When Mn3WS6 [No. 146] is calculated with DFT (r2SCAN), the shear modulus is 31 GPa and the Young's modulus is 79 GPa.
When YGeO [P4/nmm] is calculated with DFT (r2SCAN), the shear modulus is 25 GPa and the Young's modulus is 67 GPa.
When Ti2CuSi2 [P4/mbm] is calculated with DFT (r2SCAN), the shear modulus is 100 GPa and the Young's modulus is 246 GPa.
When MnFeB [C2/m] is calculated with DFT (r2SCAN), the shear modulus is 135 GPa and the Young's modulus is 325 GPa.
We ran r2SCAN+rVV10 on Zn2Sn2SbAs3 [No. 5] and found that its shear modulus is 33 GPa and its Young's modulus is 84 GPa.
We ran r2SCAN+rVV10 on Mg3CdS4 [No. 115] and found that its shear modulus is 19 GPa and its Young's modulus is 52 GPa.
When CrB [Cmcm] is calculated with DFT (r2SCAN), the shear modulus is 240 GPa and the Young's modulus is 562 GPa.
When Pd7Ag [No. 225] is calculated with DFT (r2SCAN), the shear modulus is 54 GPa and the Young's modulus is 147 GPa.
When Y11CrF36 [P1] is calculated with DFT (r2SCAN), the shear modulus is 45 GPa and the Young's modulus is 120 GPa.
We ran r2SCAN+rVV10 on hafnium triselenide (HfSe3) [No. 11] and found that its shear modulus is 24 GPa and its Young's modulus is 61 GPa.
When TmFe2B2 [No. 139] is calculated with DFT (r2SCAN), the shear modulus is 101 GPa and the Young's modulus is 258 GPa.
When BaPdZn [No. 194] is calculated with DFT (LDA), the shear modulus is 19 GPa and the Young's modulus is 51 GPa.
When TaRuPd2 [No. 123] is calculated with DFT (r2SCAN), the shear modulus is 122 GPa and the Young's modulus is 314 GPa.
We ran DFT-PBEsol on Cu6InGe [No. 25] and found that its shear modulus is 47 GPa and its Young's modulus is 127 GPa.
When ScRh3Ga2 [Cmmm] is calculated with DFT (r2SCAN), the shear modulus is 75 GPa and the Young's modulus is 198 GPa.
When CuTaO3 [No. 167] is calculated with DFT (r2SCAN), the shear modulus is 74 GPa and the Young's modulus is 201 GPa.
When Mg2O(OH)2 [P-3m1] is calculated with r2SCAN+rVV10, the shear modulus is 45 GPa and the Young's modulus is 112 GPa.
When NbMn3Pd12 [No. 123] is calculated with DFT (r2SCAN), the shear modulus is 60 GPa and the Young's modulus is 161 GPa.
When B19 WIr is calculated with DFT (r2SCAN), the shear modulus is 195 GPa and the Young's modulus is 496 GPa.
We ran DFT (r2SCAN) on ZnSc3N2 [P63/mmc] and found that its shear modulus is 63 GPa and its Young's modulus is 162 GPa.
When Bi3W2SbO12 [No. 1] is calculated with r2SCAN+U, the shear modulus is 45 GPa and the Young's modulus is 107 GPa.
When Zn2Ni3SbO8 [No. 212] is calculated with DFT (r2SCAN), the shear modulus is 68 GPa and the Young's modulus is 182 GPa.
When MgAs2O6 [No. 162] is calculated with DFT (r2SCAN), the shear modulus is 91 GPa and the Young's modulus is 227 GPa.
We ran DFT (r2SCAN) on Fe4Ni5Zn [No. 47] and found that its shear modulus is 83 GPa and its Young's modulus is 216 GPa.
We ran DFT (LDA) on Sc3TlB [No. 221] and found that its shear modulus is 58 GPa and its Young's modulus is 144 GPa.
When ZrMoN [No. 129] is calculated with DFT (r2SCAN), the shear modulus is 147 GPa and the Young's modulus is 372 GPa.
When antiperovskite Y3SnC is calculated with DFT (r2SCAN), the shear modulus is 68 GPa and the Young's modulus is 161 GPa.
When TmMn2O6 [P-31m] is calculated with r2SCAN+U, the shear modulus is 65 GPa and the Young's modulus is 175 GPa.
We ran DFT (r2SCAN) on Ba2BiTaO6 [No. 12] and found that its shear modulus is 46 GPa and its Young's modulus is 125 GPa.
When Nb4VSe8 [No. 194] is calculated with DFT (r2SCAN), the shear modulus is 55 GPa and the Young's modulus is 131 GPa.
We ran r2SCAN+rVV10 on Tb5Se4 [No. 166] and found that its shear modulus is 31 GPa and its Young's modulus is 82 GPa.
We ran r2SCAN+rVV10 on tricalcium aluminate (Ca3Al2O6) [No. 146] and found that its shear modulus is 48 GPa and its Young's modulus is 123 GPa. In experiments on Ca3Al2O6 (Pa-3), the Young's modulus is 145 GPa.